| Compound | Space group | System | Method | Remark | Seebeck coefficient at 900 K (doping 1e+18 per cm³) [μV/K] | Seebeck coefficient at 900 K (doping 1e+19 per cm³) [μV/K] | Seebeck coefficient at 900 K (doping 1e+20 per cm³) [μV/K] | Seebeck coefficient at 900 K (doping 1e+21 per cm³) [μV/K] |
|---|---|---|---|---|---|---|---|---|
| IrPTe | P2$_1$3 | positive charge carriers (holes) | HSE06+SOC | - | 682 | 484 | 290 | 122 |
| Sm$_2$(CN$_2$)$_3$ | C2/m | positive charge carriers (holes) | r2SCAN+SOC | - | 776 | 578 | 380 | 188 |
| Hf$_2$Ru$_3$Sb$_2$ | R3m | positive charge carriers (holes) | HSE06+SOC | - | 548 | 418 | 230 | 83 |
| hexagonal yttrium oxide sulfide | P$\bar{3}$m1 | positive charge carriers (holes) | HSE06+SOC | - | 731 | 533 | 336 | 147 |
| HgP$_2$ | R3m | n-type conduction | r2SCAN+SOC | The undoped crystal's own electrons and holes change the coefficient by 10 μV/K or more up to 10¹⁸ per cm³ at 600 K and up to 10¹⁹ at 900 K, and the second set's often at heavier doping and lower temperature too. Those values hang on the gap, and on giving electrons and holes the same relaxation time. r2SCAN usually makes a gap too narrow. HSE06 gives these bands a gap of 0.66 eV | -164 | -335 | -273 | -112 |
| LiLa$_4$AuO$_8$ | Cmmm | n-type conduction | HSE06+SOC | - | -691 | -493 | -295 | -103 |
| double perovskite NaCa$_2$IO$_6$ | - | positive charge carriers (holes) | HSE06+SOC | The holes are so heavy that they may hop rather than move in bands, which the calculation assumes | 871 | 673 | 475 | 274 |
| Li$_3$SmBi$_2$ | P$\bar{3}$m1 | n-type conduction | HSE06 | - | -6 | -19 | -119 | -113 |